DFT results

GaAu$_{2}$BaSi (100) (space group #129), d$_{slab}$ = 6.8 Å by r2SCAN+SOC => computed band gap 0.00 eV
Ni$_{5}$Ta (100) (space group #12), d$_{slab}$ = 11.4 Å by optB88-vdW => computed band gap 0.00 eV
Ni$_{8}$Ta$_{5}$ (10$\bar{1}$1) (space group #166), d$_{slab}$ = 12.2 Å by optB88-vdW => computed band gap 0.00 eV
ordered Hf$_{1.5}$Zr$_{0.5}$Co (space group #26) by HISS => computed band gap 0.00 eV
Ga$_{2}$Y$_{2}$Mg (space group #127) by DFT-HSE06 => computed band gap 0.00 eV
GaNiV (110) (space group #107), d$_{slab}$ = 3.8 Å by DFT-HSE06 => computed band gap 0.00 eV
MoPt4 (space group I4/mmm) by DFT-HSE06 => computed band gap 0.00 eV
BaSrPtO3 (space group C2/m), (100) surface, 19.4 Å film by DFT-HSE06 => computed band gap 2.06 eV